Computed values

Crystal, System, Method, ΔE_f(q = -3) with the Fermi energy at the VBM [eV]
alpha-AlF3, "Fe_i defect, Δμ at the growth limit of lowest defect ΔH_f", r²SCAN with HSE06 band edges, 37.19